Simulation summary

| Compound | Space group | System | Theory | Result |
|---|---|---|---|---|
| orthorhombic Li₂Bi₂Se₃S | Imm2, orthorhombic | - | DFT-LDA | cell volume per atom 22 A^3/atom |
| trigonal SnMoSe₄ | P3̄m1, trigonal | at 3 GPa | PBE+D3(BJ) | mean density of states in a window of roughly ±0.4 eV centred on E_F 0.285 states/eV per atom |